{"compound": "InGaZnO4 (amorphous, low density, 5.53 g/cm³)", "system": "Zn atom (bonded to 5 O at 1.90 to 2.36 Å), quenched sample no. 5, free of defects", "method": "r2SCAN with semicore states", "remark": "such values missed their lab check; a learned potential made the glass", "C_Q(⁶⁷Zn) [MHz]": 19.1}